Simulation summary

dibarium trisilicate [P2_1, No. 4], -0.75% biaxial strain in the (001) plane by TASK → electron effective mass 0.51 m_e
Sc2CF2 [R-3m, No. 166] by rev-vdW-DF2 → electron effective mass 0.66 m_e